Computed values

According to PBEsol, a (11-20) film of La2Rh (about 8 Å thick) has a workfunction of 3.01 eV.

At the LDA level, the (001) facet of orthorhombic NbRhNi₂ (Pmmn) (slab thickness = 4.6 Å) shows a workfunction of 4.75 eV.

According to r2SCAN+SOC, the (100) surface of SrLa7 (Immm) (9.2 Å film) has a workfunction of 2.75 eV.

At the LDA level, the (10-10) surface of NiIn6Bi2 (P-62m) (6.9 Å film) shows a workfunction of 4.32 eV.

At the r²SCAN level, the (010) facet of orthorhombic In₅P₂Sb₃ (Immm) (slab thickness = 11.5 Å) shows a workfunction of 4.41 eV.

According to PBEsol, a (112̄0) thin film of Ba₂MgAu₆Al (~10 Å thick, indexed on the ordered crystal's axes, outermost Au replaced by Pt) has a workfunction of 3.65 eV.

At the LDA level, the (11-20) surface of CaZnSi (P63/mmc) (6.3 Å film) shows a workfunction of 3.96 eV.

At the HISS level, the (111) facet of cubic Y₆In₂C (Fm3̄m) (slab thickness = 16.8 Å) shows a workfunction of 3.74 eV.

At the HSE06 level, a (110) thin film of Hf₃Nb₂C₃N₂ (~9 Å thick, indexed on the ordered crystal's axes, outermost C replaced by B) shows a workfunction of 3.83 eV.

At the r²SCAN level, the (001) surface of LaNiCu2 (P-1) (18.0 Å film) shows a workfunction of 3.89 eV.

At the r2SCAN+D3(BJ) level, a 2D slab of rhombohedral Cu₂MoCl₆ (R3) (thickness 1 layer) shows a workfunction of 6.00 eV.

According to PBEsol, the (10-10) surface of BaSr2Au6 (P6/mmm) (14.2 Å film) has a workfunction of 3.60 eV.

At the optB86b-vdW level, the (100) facet of tetragonal Ti₂PdSi₂ (P4/mbm) (slab thickness = 12.4 Å) shows a workfunction of 3.92 eV.

At the LDA level, the (101̄0) facet of hexagonal Hf₂ZnC (P6₃/mmc) (slab thickness = 11.2 Å) shows a workfunction of 3.54 eV.

At the PBEsol level, the (110) facet of tetragonal Hf₃TaRh₂ (P4/mmm) (slab thickness = 6.9 Å) shows a workfunction of 4.25 eV.

According to vdW-DF3-opt1, the (112̄0) facet of trigonal CaScCu₂Ge₂ (P3̄m1) (slab thickness = 8.4 Å) has a workfunction of 4.09 eV.

According to HSE06, the (001) surface of Ti2VSi6 (C222) (12.9 Å film) has a workfunction of 3.60 eV.

According to LDA, a (0001) thin film of CoNi₂ (~12 Å slab cut parallel to {111} of the cubic parent structure, with Pt occupying the outermost Ni sites) has a workfunction of 5.57 eV.

At the PBEsol level, a (112̄0) thin film of Zr₄GeC₂As (≈8 Å thick, Zr → Ti substitution at the outermost Zr sites) shows a workfunction of 3.94 eV.

At the r²SCAN level, a (110) thin film of Ni₄Zn (~12 Å thick ({210} of the parent cubic lattice)) (remark: doubtful) shows a workfunction of 4.39 eV.

At the HISS level, a neutral vacancy on the In sublattice (6-fold site) in a sheet of In₃Se₄ (periodic cell with 28 atoms) (remark: doubtful) shows a workfunction of 5.86 eV.

According to v2-sregTM, a (101̄0) thin film of HfZr₂C₃ (~11 Å slab cut parallel to {211} of the cubic parent structure, with Ge occupying the outermost C sites) has a workfunction of 4.72 eV.

According to LDA, the (001) facet of triclinic Sn₂HgBi₂ (P1̄) (slab thickness = 11.5 Å) has a workfunction of 4.14 eV.

According to r2SCAN+rVV10, the (101̄0) facet of hexagonal LaScCu₄ (P6/mmm) (slab thickness = 3.7 Å) has a workfunction of 4.34 eV.